hydroxylated monoclinic HfO2 (001) facet with 7.6 μ-OH groups per nm², Hf atom (bonded to 3 N and 2 C, and to 2 O of the surface) of intact adsorbed HfCp(NMe2)3, adsorption density 0.95 nm⁻² by r2SCAN on r2SCAN+rVV10 geometries (remark: partly dissociated, with a bond stretched by over 18%; at best metastable, as a reacted form is lower) → initial-state Bader charge of Hf (no core hole) 2.43 e, Bader charge on Hf in the core-hole state, including the charge of the hole 2.41 e, screening electrons gained by the adsorbate with the core hole (Bader count, which overstates charge transfer) 0.23